Crystal, Symmetry, Case, Theory, Remark, Result
amorphous InZnO_x (In/Zn = 1/1), -, "In atom (neighbours O at 2.11, 2.12, 2.15 and 2.15 Å; H at 1.88 Å; nearest metal In at 3.19 Å; 1.88 Å from the defect) at interstitial H (charge -1; as H on metal; nearest metals In at 1.9 Å, In at 2.0 Å, In at 2.6 Å, In at 3.2 Å and In at 3.5 Å)", LAK on r²SCAN geometries, "such values missed their lab check, which had only other elements; a learned potential made the glass; usually not the lowest form at this charge", ¹¹⁵In quadrupolar coupling constant C_Q 184 MHz; electric-field-gradient (EFG) asymmetry η 0.15
amorphous In-Ga oxide (In:Ga = 1:5), -, "Ga atom (bonded to 4 O at 1.80 to 1.88 Å) (the higher in coupling of 2 such), defect-free, quenched sample 7", LAK on r²SCAN geometries, such values missed their lab check; a learned potential made the glass, ⁷¹Ga quadrupolar coupling constant C_Q -19.6 MHz
amorphous In-Ga-Zn oxide (In:Ga:Zn = 1:3:2), -, "O atom (neighbours Zn at 1.89 Å (which has 4 O), Zn at 1.98 Å (4 O), In at 2.04 Å (5 O)), defect-free, quenched sample 8, 1 eV broadening, energy scale calibrated to ZnO's measured peak", LAK with a full core hole on r²SCAN geometries, not checked against measurements; a learned potential made the glass, "oxygen K-edge photoabsorption cross section at peak 1 of 3 0.84 Mb; peak absorption cross section at the oxygen K edge (2nd peak out of 3) 0.66 Mb; σ_peak (O K-edge XAS, peak 3 of 3) 0.76 Mb"
2H-AlN, -, "boron–calcium defect pair (B_Al–Ca_Al), in its lowest form at each charge", DD-r²SCAN, not checked against measurements, "algebraically smallest eigenvalue of Pij, the elastic dipole tensor, in the 0 charge state (positive if the crystal expands) 7.0 eV; intermediate principal elastic dipole component, charge 0 (sign convention: positive = expansive) 7.5 eV; largest eigenvalue of the defect force-dipole tensor at charge 0 (positive when the defect expands the lattice) 21.3 eV"
amorphous In-Ga-Zn oxide (In:Ga:Zn = 4:1:1), -, "In atom (bonded to 7 O; 3.80 Å from the defect) at interstitial H (charge -1; as H on metal; nearest metals Zn at 1.8 Å, In at 1.8 Å, Zn at 3.2 Å, Ga at 3.4 Å and Ga at 3.7 Å)", DFT-r2SCAN, "not checked against measurements; a learned potential made the glass; usually not the lowest form at this charge; includes a lasting rearrangement of the glass; without the cell's charged background, about 0.2 eV higher per unit of positive charge; with the core hole its sign may differ", "In 1s binding energy shift in the initial-state approximation, relative to the In mean in the pristine film 0.05 eV; initial-state chemical shift of the In 1s XPS binding energy from the same atom's defect-free value 0.01 eV"
rutile MgF2, P42/mnm, Zn on Mg's site, DFT-r2SCAN, -, off-centre displacement of the Zn atom at charge -2 0.92 Å
gaseous CoCp(C2Me2)⁻, -, "doublet, anion of: (2-butyne)(cyclopentadienyl)cobalt", ωB97X-D3(BJ), -, Hirshfeld atomic charge of Co 0.00 e; Hirshfeld (stockholder) charge of coordinated cyclopentadienyl -0.49 e; Hirshfeld charge on the 2-butyne ligand -0.51 e; Hirshfeld Nα − Nβ for the Co atom 1.01; Hirshfeld α − β electron population of the cyclopentadienyl ligand 0.04; Hirshfeld spin population on the 2-butyne ligand -0.05
TiC, Fm-3m, V on Ti's site, optB86b-vdW on r²SCAN geometries, not checked against measurements, "defect formation energy of dissolved V, chemical potentials fixed by bulk V and bulk Ti 0.72 eV"
ferroelectric LiNbO3, R3c, Ir on Nb's site, DD-RSH-CAM, "spin-orbit coupling matters here, and is left out; less sure for a partly filled d or f shell; a charge may not be stable", (+3/+2) level relative to the valence band maximum 1.69 eV; (+3/+2) level's depth below the conduction band minimum 4.50 eV; (+2/+1) level relative to the valence band maximum 1.94 eV; (+2/+1) level's depth below the conduction band minimum 4.26 eV; (+1/0) level relative to the valence band maximum 2.81 eV; (+1/0) level's depth below the conduction band minimum 3.38 eV
(101) surface of α-cristobalite SiO2 with 4.9 Q³ silanols/nm², -, "band of the symmetric Si-O stretch of O bonded to two Si (mixed with the symmetric Si-O stretch of O bonded to C and Si; skeletal bend at Si bonded to four O; one mode per cell) at the reacting site after the step O-H* + Si(nPr)(OMe)3 → O-Si(OMe)3* + C3H8, 1.6 nm² cell", rev-vdW-DF2, not checked against measurements; the product may have lower forms, out-of-plane IR intensity per cell 3.5 km/mol
AlP (F-43m) with 6.25% of the Al atoms replaced by Mg (1.5×10²¹ cm⁻³), -, "periodic array of neutral dopants, at the undoped r2SCAN lattice, no spin-orbit coupling", HSE06 on r²SCAN geometries, not checked against measurements, hole–dopant scattering potential (rms matrix element × cell volume) for states 0.81 Å⁻¹ apart and 0.16 eV from the band edge 73 eV Å³
dissociation of adsorbed CH3CH(CH3)OH into adsorbed CH3C(CH3)OH and H on F-precovered Ru(0001) (11.8 F atoms per nm²), -, 1.02 nm² cell, harmonic transition-state theory on rev-vdW-DF2, "this method missed its lab check on clean surfaces' barriers; the barrier may be too high, as the path starts above the reactants' lowest state; the barrier may be too low, as DFT didn't follow the whole path; may be too fast, as any rise to the separated fragments isn't counted", log10 of the forward rate constant in s⁻¹ at 200 °C 0.1; log10 of the forward rate constant in s⁻¹ at 300 °C 2.3; log10 of the forward rate constant in s⁻¹ at 400 °C 4.0